Calculated properties

formula  method  result
mixed ClSi–SiH dimer structure (ε = +0.5%)  DFT (PBE)  strain and crowding energy 0.05 eV per dimer; ionisation energy 5.29 eV
H-Si-NH-Si-OCH₃ dimer configuration subjected to a strain of −1%  DFT (PBE)  strain and crowding energy 0.13 eV per dimer; ionisation energy 3.51 eV
H–Si–Si(O)(O)–OH dimers  DFT (PBE)  strain and crowding energy 0.50 eV per dimer; ionisation energy 4.64 eV
+1% strained surface of F–Si–O–Si(O)–CH₃ dimers  DFT (PBE)  strain and crowding energy 0.51 eV per dimer